With DFT (PBEsol), we obtain for Ga$_4$NPAs$_2$ in No. 38 (Imm2 atomic arrangement with 50% mixed pairs) a density ρ of 5.204 g/cm^3, a mean nearest-neighbor separation of 2.194 Å, an a of 3.764 Å, a b lattice parameter of 7.539 Å and a c lattice constant of 10.65 Å.